[HSE06] platinum disulphide, sheet: electron affinity (EA) = 4.34 eV
[r2SCAN] W2Se3S, sheet (remark: doubtful): electron affinity (EA) = 3.42 eV
[PBE0@PBE] Bi2Sb2SeTe5, neutral Se-on-Te antisite defect (next to 1 Bi and 2 Sb) in a sheet, 20-atom cell (remark: doubtful): electron affinity (EA) = 4.27 eV
[PBE+D3(BJ)] (11-20)-oriented In5P2As3 surface (space group R3m), 4.3 Å film: electron affinity (EA) = 3.33 eV
[HSE06@PBE] cubic BAs (space group F-43m), (110) surface, 11.8 Å film: electron affinity (EA) = 4.54 eV
[HSE06@PBE] Cd2SeTe (space group R3m), (11-20) surface, 6.7 Å film: electron affinity (EA) = 3.72 eV
[HSE06@PBE] MgHf2O5 (space group Cmcm), (001) surface, 15.5 Å film: electron affinity (EA) = 1.46 eV
[r2SCAN] cadmium dichloride (space group R-3m), sheet, 3 layers: electron affinity (EA) = 4.08 eV
[r2SCAN] manganese disulphide (space group P-1), sheet, 2 layers: electron affinity (EA) = 5.31 eV
[r2SCAN] Sb8Te7S5, sheet (remark: doubtful): electron affinity (EA) = 4.29 eV
[HSE06] Si3H, sheet, with Cl for the outermost H: electron affinity (EA) = 4.56 eV
[PBE] (11-20)-oriented cesium monoxide surface (space group R-3m), 8.5 Å film: electron affinity (EA) = 1.44 eV [experiment: Cs2O (R-3m): electron affinity 0.6 eV (approximate)]
[PBEsol] (010)-oriented hafnium zirconate surface (space group P21/m), 5.4 Å film: electron affinity (EA) = 2.55 eV
[LDA] (110)-oriented AlSc2N3 surface (space group I4/mmm), 8.8 Å film: electron affinity (EA) = 3.33 eV
[PBE+D3(BJ)] tetradymite-type Bi2Se2Te, sheet, 2 layers: electron affinity (EA) = 4.77 eV
[r2SCAN] magnesium titanium trioxide, sheet: electron affinity (EA) = 1.44 eV